{"formula": "MgAg2Cu", "sg": "Fm-3m", "case": "(110) surface, 6.7 Å film", "xc": "HSE06", "remark": "doubtful", "density of states within about 0.2 eV of the Fermi energy [states/eV per atom]": 0.326}